{"compound": "La6MgIn", "space_group": "P4/mmm", "method": "r2SCAN", "E_f [eV/atom]": -0.2}
{"compound": "SrWSiN4", "space_group": "P63", "method": "r2SCAN", "E_f [eV/atom]": -1.1}